Simulation summary

PbCaS2 (C2/m) was studied in DFT-PBEsol, where its lowest optical-branch frequency at the BZ center (negative for an imaginary mode) equals 45.00 cm⁻¹, its mean clamped-ion dielectric constant equals 8.188, its lattice thermal conductivity (κ_xx + κ_yy + κ_zz)/3 at room temperature equals 2.499 W/m-K, its orientation-averaged phonon thermal conductivity at room temperature for isotopically pure material equals 2.505 W/m-K and its directionally averaged long-wavelength refractive index equals 2.861.